Computed values

Crystal	Space group	Case	Functional	Remark	Result	measured
NiLaGe₂	#63	(001) surface, film 8.4 angstroms in thickness	SG4	doubtful: it includes the strain energy of another functional's geometry	surface formation energy 1.3 J/m²	-
AuAg₂Na₃C₆	#12	-	rev-vdW-DF2	doubtful: it includes the strain energy of another functional's geometry	formation energy from the elements 0.3 eV per atom	-
In₂La₆NO	#225	neutral Cᵢ center, 40-atom cell, chemical potentials of the pure elements	MACE-MPA-0 (machine-learned potential)	-	formation enthalpy 1.0 eV	-
In₂Ti₅	#12	-	DFT-r2SCAN	-	lattice parameter a 9.828 Å; b-axis length 3.901 Å; c 6.675 Å	-
Al₃CuNiPt	#156	neutral V(Pt) center, 36-atom supercell	DFT-r2SCAN	-	D(E) averaged from about 0.4 eV below to about 0.4 eV above EF 0.259 states/eV per atom	-
Ba2TiS3Se	Immm	(010) surface, 7.3 Å film	DFT-PBEsol	-	CBM depth below vacuum 4.3 eV	-
PdRh₄Ta₅	#123	(101) surface, film 11.2 angstroms in thickness	r2SCAN+SOC	-	vacuum work function 4.1 eV	-
Ru₂BaO₆	#162	(11-20) surface, film 7.9 angstroms in thickness	DFT-PBEsol	-	surface formation energy 0.8 J/m²	-
Ca3N2	P-3m1	(11-20) surface, 9.6 Å film	WC	-	calculated band gap 0.8 eV	bulk Ca3N2 (α, anti-bixbyite, Ia-3): band gap 1.55 eV
fluorite-type Sn₂Pt	#225	Sb(Sn) center, 1 in every 16 substituted	DFT-PBEsol	-	substitution energy 0.5 eV	-
Ag₂NaCl₃	#139	Se(Cl) center (next to 5 Ag and 1 Na), 1 in every 15 substituted	DFT-PBEsol	-	substitution energy 1.4 eV	-
AgRuZrSc	#99	(110) surface, film 4.5 angstroms in thickness	vdW-DF3-opt1	-	D(E) averaged from about 0.2 eV below to about 0.2 eV above EF 0.751 states/eV per atom	-